DFT results

Formula & Space group & Functional & Result \\
\hline
CoPRu & P4/nmm & r2SCAN meta-GGA & net moment 0.62 μB/atom \\
AgScTe$_2$ & R-3m & r2SCAN+rVV10 shifted to the HSE06 gap & refractive index at long wavelengths 3.30; electronic permittivity 10.9; refractive index at 589 nm 4.34; birefringence at long wavelengths 0.185; birefringence at 589 nm 0.453; onset of direct absorption at 1 per μm 1.73 eV \\